First-principles data

Crystal & Space group & Case & Functional & Remark & Result \\
\hline
3C-SiC & F-43m & Ni on Si's site, net spin 2 μB at charge 0 and 3 μB at charge -1 & DD-r2SCAN + one-dimensional multiphonon theory with HSE06 coupling & from an extrapolated curve; other routes probably dominate; such values missed their lab check badly, and real capture can be far faster & hole trapping cross-section at 300 K, direct multiphonon mechanism, trap charge -1 before capture 3.7e-17 cm² \\
low-density a-InGaZnO4 (ρ = 5.24 g/cm³) & - & O atom (bonded to 2 In and 1 Ga; to 1 In, 1 Ga and 1 Zn without the defect; 3.23 Å from the defect) at an O vacancy holding one H (charge +1; as H on metal; the missing O was bonded to 2 In and 2 Zn; nearest metals In at 2.2 Å, Zn at 2.3 Å, Zn at 3.2 Å, In at 3.3 Å and Ga at 3.5 Å) & HSE06 on r2SCAN geometries & such values missed their lab check; a learned potential made the glass; includes a lasting rearrangement of the glass & electric quadrupole coupling constant C_Q of the O-17 nucleus 4.70 MHz \\